Simulation summary

formula & symmetry & theory & largest sphere-integrated spin magnetic moment [Bohr magnetons] \\
\hline
PbRu(PO4)2 & C2/m & DFT-r2SCAN & 1.09 \\